First-principles data

TiIrO$_4$ [Cmmm, no. 65], neutral hydrogen interstitial defect, relative to the pure elements, supercell of 24 atoms / MACE-MPA-0 (machine-learned potential) / defect formation enthalpy ΔH$_f$ -0.80 eV
Ga4Al3InO12 [R3] / r2SCAN (remark: doubtful: it includes the strain energy of another functional's geometry) / ΔH$_{mix}$ relative to GaAlO$_3$ (R$\bar{3}$) and GaInO$_3$ (R$\bar{3}$) 34.67 meV per atom
HfSnW$_2$O$_{10}$ [Pm, no. 6] / rSCAN / harmonic mean of the directional hole effective masses 2.103 m0
MnCr$_2$O$_4$ [F$\bar{4}$3m, no. 216] / PW91+U / maximum site-projected spin moment 4.556 μ_B